Calculated properties

MgIn$_2$F$_4$ [C2/c], (110) face, top layer In, then F by r²SCAN -> surface formation energy 0.21 J/m^2
La$_x$Y$_{1-x}$VO$_4$ (x = 0.5) [I4$_1$/amd], statistically disordered mixed crystal by HSE06 -> calculated bandgap energy 4.52 eV
Y$_4$Zr$_3$O$_{12}$ [P$\bar{1}$], (01$\bar{1}$) face, top layer 2 O, then O, from the bulk band edges by r²SCAN -> ionization potential (IP) 6.73 eV
Ag$_2$SO$_3$ [P2$_1$/c] by r2SCAN with HSE06 band edges (remark: only lower bounds) -> p-type doping limit above the VBM 0.14 eV, E$_C$ − E$_F$ at the n-type dopability limit 2.21 eV